tungsten diselenide in P6_3mc, No. 186 | r2SCAN+rVV10 | crystallographic density D_x 9.14 g/cc | E_hull (compound itself excluded from the hull) -613 meV per atom | crystal binding energy relative to isolated atoms 5.21 eV/atom [experiment: WSe2 (2H, P63/mmc): density = 9.35 g/cm³; WSe2 (P63/mmc): cohesive energy = 5.13 eV per atom (heats of formation)]
tin monophosphide in Cmcm, No. 63 | r2SCAN meta-GGA | crystallographic density D_x 5.38 g/cc | E_hull (compound itself excluded from the hull) 167 meV per atom | density of states at the Fermi level 0.33 per eV per atom [experiment: SnP (GeP type, tetragonal, I4mm): density = 5.68 g/cm³ (high-pressure phase quenched to ambient, powder X-ray diffraction)]